With TASK, we obtain for oxygen vacancy near the a-HfO₂/a-Al₂O₃ interface (4.1 Å into the amorphous Al2O3 from interface 1, at a site bonded to 3 Al) (remark: one site in one model; a metastable level in HSE06; a nearby site is lower; a lower state of another sort isn't counted; not converged with the cell's size; a lower structure may be missing; the same calculation in HSE06 missed its lab check) a Fermi level above the amorphous HfO₂ VBM at which charge states +2 and +1 have equal formation energy of 3.65 eV.
Calculations on V_O + Cl near the interface of a-HfO₂ on a-SiO₂ (5.5 Å into the amorphous HfO2 from interface 1) with TASK (remark: one site in one model; the glass itself may hold the carrier; the same calculation in HSE06 missed its lab check) yield a Fermi level above the amorphous HfO₂ VBM at which charge states +1 and 0 have equal formation energy of 4.58 eV.